First-principles data

Formula, Functional, Remark, "E_th (thermochemical, 0 K) [eV]"
the gas-phase dissociative ionization e⁻ + GaH2(OSiMe3) → GaH(OSiMe3) + H⁺ + 2 e⁻, ωB97M-V//ωB97X-D3(BJ), not checked against measurements, 16.78